Computed values

compound  symmetry  functional  remark  ΔH_mix relative to MgSiP2 (I-42d) and ZnSiP2 (I-42d) [meV/atom]
tetragonal MgZnSi2P4  I-4  Hartree-Fock  doubtful: it includes the strain energy of another functional's geometry  3.682